Computed values

NaSbO3 [Fddd]
functional: HSE06
magnetic moment: 0.00 μB per atom

tetragonal KReCl6 [P4_2/m]
functional: r²SCAN
magnetic moment: 0.25 μB per atom

tetragonal SrTeI [P4/nmm]
functional: r²SCAN
magnetic moment: 0.00 μB per atom

orthorhombic trisodium orthovanadate [Pmn2_1]
functional: PBE
magnetic moment: 0.00 μB per atom

orthorhombic gadolinium copper oxide [Cmce]
functional: r²SCAN
magnetic moment: 0.00 μB per atom

CuNiO2 [Cmcm]
functional: r²SCAN
magnetic moment: 0.00 μB per atom

monoclinic La3CoSb4Te2 [P2_1/m]
functional: r²SCAN
remark: the magnetic order is undecided
magnetic moment: 0.13 μB per atom

Ni2SnF6 [P-31m]
functional: r²SCAN+rVV10
magnetic moment: 0.00 μB per atom

tetragonal sodium tetrachlorozincate [I-42d]
functional: r²SCAN+rVV10
magnetic moment: 0.00 μB per atom

monoclinic argentic oxide [C2/m]
functional: PBE
magnetic moment: 0.00 μB per atom

tetragonal MnUOTe [P4/nmm]
functional: r²SCAN+rVV10
magnetic moment: 0.25 μB per atom

NaRhAs [Cmcm]
functional: r²SCAN
magnetic moment: 0.00 μB per atom

tetragonal K2ZnSiTe4 [I-42m]
functional: r²SCAN
magnetic moment: 0.00 μB per atom

monoclinic SbAsF6 [Pm]
functional: r²SCAN+D4
magnetic moment: 0.00 μB per atom

orthorhombic scandium orthotantalate [Pnc2]
functional: r²SCAN
magnetic moment: 0.00 μB per atom

K3AgO2 [R-3c]
functional: r²SCAN+rVV10
magnetic moment: 0.00 μB per atom

orthorhombic RbLu2F7 [Cmmm]
functional: r²SCAN+rVV10
magnetic moment: 0.00 μB per atom

cubic MnHfF6 [Fm-3m]
functional: r²SCAN+U+rVV10
magnetic moment: 0.00 μB per atom

cubic LaPd6Pb [Fm-3m]
functional: r²SCAN
magnetic moment: 0.00 μB per atom

rhombohedral Fr4CsAgBi2 [R-3m]
functional: r²SCAN+rVV10
magnetic moment: 0.00 μB per atom

hexagonal tantalum triselenide [P6_3/mcm]
functional: r²SCAN+rVV10
magnetic moment: 0.00 μB per atom

monoclinic NiV2Se4 [C2/m]
functional: PBE
magnetic moment: 0.00 μB per atom

hexagonal GdPtPb [P-62m]
functional: r²SCAN
magnetic moment: 0.00 μB per atom

orthorhombic ZnSeO3·H2O [Ama2]
functional: r²SCAN+D4
magnetic moment: 0.00 μB per atom